| compound | space group | functional | remark | result |
|---|---|---|---|---|
| Pb3SrNaB3N6 | R-3m, #166 | DFT (r2SCAN) | - | theoretical density 6.513 g/cm3; mean nearest-neighbour distance 1.814 Å; lattice parameter along the a axis 10.71 Å; cell parameter along the c axis 6.529 Å; average bond length from Sr to its 6 closest atoms 2.686 Å; average bond length from Pb to its 6 closest atoms 2.746 Å |
| Al7NiCo4Pt2 | Pm, #6 | DFT (r2SCAN) | - | theoretical density 8.380 g/cm3; mean nearest-neighbour distance 2.481 Å; lattice parameter along the a axis 6.486 Å; cell parameter along the b axis 2.954 Å; cell parameter along the c axis 9.121 Å; cell angle beta (conventional cell) 97.88 ° |
| CuCr2V6Ti6 | Fmmm, #69 | DFT (r2SCAN) | doubtful | theoretical density 5.738 g/cm3; mean nearest-neighbour distance 2.599 Å; lattice parameter along the a axis 4.343 Å; cell parameter along the b axis 13.08 Å; cell parameter along the c axis 15.50 Å; average bond length from Cu to its 8 closest atoms 2.702 Å |
| MgSrO2 | P3_121, #152 | hybrid DFT (HSE06) | - | theoretical density 3.912 g/cm3; mean nearest-neighbour distance 2.070 Å; lattice parameter along the a axis 5.688 Å; cell parameter along the c axis 6.542 Å; average bond length from Sr to its 4 closest atoms 2.498 Å |
| HfZr3Zn2In5 | Pm | DFT (r2SCAN) | - | theoretical density 8.425 g/cm3; mean nearest-neighbour distance 2.804 Å; lattice parameter along the a axis 7.503 Å; cell parameter along the b axis 3.197 Å; cell parameter along the c axis 9.541 Å; cell angle beta (conventional cell) 94.74 ° |
| MgCa3S2O2 | Cmmm, #65 | DFT (r2SCAN) | - | theoretical density 2.765 g/cm3; mean nearest-neighbour distance 2.454 Å; lattice parameter along the a axis 7.602 Å; cell parameter along the b axis 10.01 Å; cell parameter along the c axis 3.799 Å; average bond length from O to its 6 closest atoms 2.627 Å |
| TiZn2Cu4GeS8 | Pm, #6 | hybrid DFT (HSE06) | - | theoretical density 4.148 g/cm3; mean nearest-neighbour distance 2.278 Å; lattice parameter along the a axis 6.221 Å; cell parameter along the b axis 7.509 Å; cell parameter along the c axis 6.529 Å; cell angle beta (conventional cell) 90.18 ° |
| Zn4STeSe2 | Pm, #6 | DFT (PBEsol) | - | theoretical density 5.244 g/cm3; mean nearest-neighbour distance 2.417 Å; lattice parameter along the a axis 6.950 Å; cell parameter along the b axis 4.023 Å; cell parameter along the c axis 13.33 Å; cell angle beta (conventional cell) 100.1 ° |
| HfSb3 | Cmcm, #63 | DFT (r2SCAN) | - | theoretical density 9.132 g/cm3; mean nearest-neighbour distance 2.904 Å; lattice parameter along the a axis 3.960 Å; cell parameter along the b axis 10.45 Å; cell parameter along the c axis 9.558 Å; average bond length from Sb to its 3 closest atoms 2.981 Å |
| CaBa3Te4 | Cmmm, #65 | hybrid DFT (HSE06) | - | theoretical density 4.891 g/cm3; mean nearest-neighbour distance 3.388 Å; lattice parameter along the a axis 9.741 Å; cell parameter along the b axis 13.77 Å; cell parameter along the c axis 4.871 Å; average bond length from Te to its 6 closest atoms 3.446 Å |
| Al2Ru7CoTi6 | C2, #5 | DFT (r2SCAN) | - | theoretical density 8.245 g/cm3; mean nearest-neighbour distance 2.597 Å; lattice parameter along the a axis 6.066 Å; cell parameter along the b axis 12.13 Å; cell parameter along the c axis 6.063 Å; cell angle beta (conventional cell) 90.15 ° |
| Bi2RuTiO8 | Amm2, #38 | DFT (r2SCAN) | - | theoretical density 7.370 g/cm3; mean nearest-neighbour distance 1.982 Å; lattice parameter along the a axis 5.536 Å; cell parameter along the b axis 3.825 Å; cell parameter along the c axis 14.79 Å; average bond length from Ru to its 6 closest atoms 1.905 Å |
| LiAgGa2S4 | I-4 | hybrid DFT (HSE06) | - | theoretical density 3.794 g/cm3; mean nearest-neighbour distance 2.341 Å; lattice parameter along the a axis 5.681 Å; cell parameter along the c axis 10.38 Å; average bond length from Ga to its 4 closest atoms 2.289 Å |
| MnBaP2O7 | P-1, #2 | hybrid DFT (HSE06) | - | theoretical density 4.092 g/cm3; mean nearest-neighbour distance 1.678 Å; lattice parameter along the a axis 5.465 Å; cell parameter along the c axis 7.610 Å; average bond length from Mn to its 4 closest atoms 2.116 Å |
| V16AlIn | C2/m | DFT (r2SCAN) | - | theoretical density 6.345 g/cm3; mean nearest-neighbour distance 2.520 Å; lattice parameter along the a axis 9.539 Å; cell parameter along the b axis 9.065 Å; cell parameter along the c axis 6.111 Å; cell angle beta (conventional cell) 108.6 ° |
| Cu2Fe4ScZr5 | I4/mmm, #139 | DFT (r2SCAN) | - | theoretical density 7.297 g/cm3; mean nearest-neighbour distance 2.727 Å; lattice parameter along the a axis 4.448 Å; cell parameter along the c axis 19.59 Å; average bond length from Sc to its 13 closest atoms 2.902 Å; average bond length from Zr to its 13 closest atoms 2.910 Å |
| Ga4KRb3H4 | Pm, #6 | DFT (r2SCAN) | - | theoretical density 3.403 g/cm3; lattice parameter along the a axis 7.652 Å; cell parameter along the b axis 4.792 Å; cell parameter along the c axis 8.236 Å; cell angle beta (conventional cell) 110.8 °; average bond length from K to its 4 closest atoms 2.852 Å |
| Fr4HgAsP | P21/m | hybrid DFT (HSE06) | - | theoretical density 5.767 g/cm3; mean nearest-neighbour distance 3.167 Å; lattice parameter along the a axis 10.40 Å; cell parameter along the b axis 6.403 Å; cell parameter along the c axis 11.09 Å; cell angle beta (conventional cell) 110.8 ° |
| Ag6CuPt7 | Amm2 | DFT (r2SCAN) | - | theoretical density 15.58 g/cm3; mean nearest-neighbour distance 2.755 Å; lattice parameter along the a axis 3.965 Å; cell parameter along the b axis 3.944 Å; cell parameter along the c axis 28.30 Å; average bond length from Cu to its 8 closest atoms 2.710 Å |
| Zn3IrNi2La3 | P-6, #174 | DFT (r2SCAN) | - | theoretical density 8.438 g/cm3; mean nearest-neighbour distance 2.766 Å; lattice parameter along the a axis 7.295 Å; cell parameter along the c axis 3.939 Å; average bond length from Ir to its 6 closest atoms 2.933 Å; average bond length from Ni to its 6 closest atoms 2.743 Å |
| CuAgAu2O4 | P21/m | rev-vdW-DF2 | - | theoretical density 9.139 g/cm3; mean nearest-neighbour distance 1.960 Å; lattice parameter along the a axis 5.937 Å; cell parameter along the b axis 3.098 Å; cell parameter along the c axis 12.60 Å; cell angle beta (conventional cell) 99.24 ° |
| MoCl3Br | Immm | r2SCAN+rVV10 | - | theoretical density 3.872 g/cm3; mean nearest-neighbour distance 2.376 Å; lattice parameter along the a axis 6.632 Å; cell parameter along the b axis 7.977 Å; cell parameter along the c axis 9.151 Å; average bond length from Mo to its 7 closest atoms 2.465 Å |
| Y2STeSe | Cm | r2SCAN+D3(BJ) | - | theoretical density 4.713 g/cm3; mean nearest-neighbour distance 2.780 Å; lattice parameter along the a axis 7.225 Å; cell parameter along the b axis 12.51 Å; cell parameter along the c axis 10.04 Å; cell angle beta (conventional cell) 104.0 ° |
| MgAsP | Pna2_1, #33 | DFT (r2SCAN) | - | theoretical density 2.882 g/cm3; mean nearest-neighbour distance 2.375 Å; lattice parameter along the a axis 10.10 Å; cell parameter along the b axis 5.482 Å; cell parameter along the c axis 5.418 Å; average bond length from P to its 2 closest atoms 2.313 Å |